DFT results

When HfTiVSe6 in Cm (+3% uniaxial strain along [010], other dimensions held) is calculated with rev-vdW-DF2, the net magnetic moment μ is 0.1 Bohr magnetons per atom.
We ran DFT (PBEsol) on MnFe3Si4 in R3 and found that its V/N is 11 Å³/atom.